DFT results

With r2SCAN on HSE06 geometries, we obtain for Fe on the Si site in 3C-CSi (3C polytype, charge +1, spin 1/2, about D2d symmetry, nucleus: Si with 4 C at 1.88 to 1.92 Å, 3.09 Å from the atom with the most spin, mean of 4 alike) (remark: the ground state is unsure; may be spin-contaminated) a net spin on the atom (in its Voronoi cell) of 0.013 electrons.

Calculations on Sr on the Hf site complexed with a Cu interstitial in baddeleyite-type HfO2 (charge +2, spin 1/2, about C1 symmetry, nucleus: Hf with 7 O at 2.02 to 2.29 Å, 3.93 Å from the atom with the most spin) with DD-PBE0 on HSE06 geometries yield a net spin on the atom (in its Voronoi cell) of 0.006 electrons.